DFT results

ordered Mg₀.₄Cd₀.₆S₀.₆Se₀.₄ (R3m, No. 160)
functional: BLYP
volume: 27.3 Å3/atom

ordered Hf₀.₅Zr₀.₅VGe (P4mm, No. 99)
functional: r2SCAN
density of electronic states g(E) within roughly 0.4 eV on either side of the Fermi level: 0.443 states/eV per atom
highest Γ-point phonon frequency of the simulation cell: 318.9 cm⁻¹
E_mix (ref. HfVGe and ZrVGe, both P4/nmm): 1.004 meV per atom

Cu₂MgSSe₃Sn (Cm, No. 8)
functional: MACE-MPA-0 (machine-learned potential)
volume: 23.7 Å3/atom

PdTa₃ (Pm3̄n, No. 223)
functional: r2SCAN
ρ: 15.60 g/cc
⟨d_NN⟩: 2.662 Å
length of lattice vector a: 5.171 Å
avg. NN distance at the Pd site (12 neighbors): 2.890 Å